ΔSCF with PBEsol run on (Ca7Lu5)(Mg3Sc3Al2)(Si10Al2)O48:Ce garnet finished: emitted photon energy = 2.412 eV
ΔSCF with PBEsol run on (Y9Lu3)(Ga8)(Al12)O48:Ce garnet finished: emitted photon energy = 2.465 eV
ΔSCF with PBEsol run on {Ca10Y2}[Ga6Mg2](Si12)O48:Ce finished: emitted photon energy = 2.389 eV
VASP (LDA) run on {Lu6Ca4Y2}[Al4Hf4](Al12)O48:Ce finished: emitted photon energy = 2.619 eV, phonon broadening at 300 K = 229 meV
ΔSCF with PBEsol run on (Lu6Y6)(Al4Mg2Sc2)(Al5Ga5Si2)O48:Ce garnet finished: emitted photon energy = 2.504 eV